Sr2ZnHfO5 [Ima2], (011) surface by DFT (r2SCAN) → surface energy 1.29 J/m²
(110)-oriented La2B4O9 surface [P-1, triclinic] by DFT (r2SCAN) → surface energy 0.80 J/m²
(110)-oriented ordered LaGa0.125Al0.875O3 surface [Pm-3m, cubic] by DFT (r2SCAN) → surface energy 1.96 J/m²
(20-1)-oriented Y6Hf12Ga4N9 surface [C2/m, monoclinic] by DFT (r2SCAN) → surface energy 2.24 J/m²
(0001)-oriented Sb9Te surface [P-3m1, trigonal] by r2SCAN+D4 → surface energy 0.17 J/m²
(0001)-oriented Ba2SrTeO6 surface [R-3, rhombohedral] by DFT (r2SCAN) → surface energy 1.08 J/m²
(101)-oriented Ni2B surface [I4/mcm, tetragonal], no spin by DFT (r2SCAN) → surface energy 2.51 J/m²
Ca9W2O9 [P4/nmm], (001) surface by DFT (r2SCAN) → surface energy 0.78 J/m²
(123)-oriented La6Rh5 surface [Pnnm, orthorhombic] by DFT (r2SCAN) → surface energy 0.99 J/m²
(01-18)-oriented In3Te2 surface [R-3m, rhombohedral] by r2SCAN+rVV10 → surface energy 0.40 J/m²
(20-1)-oriented TaSe3 surface [P21/m, monoclinic] by r2SCAN+rVV10 → surface energy 0.26 J/m²
(110)-oriented Cu3WO6 surface [Pa-3, cubic] by DFT (r2SCAN) → surface energy 0.67 J/m²